Simulation summary

r2SCAN predicts that Ag₃O in P3̄1m has a magnetic moment of 0.00 μB per atom.

r2SCAN predicts that Ba2ZrSi2O8 in P4bm has a volume of 15.3 Å³ per atom.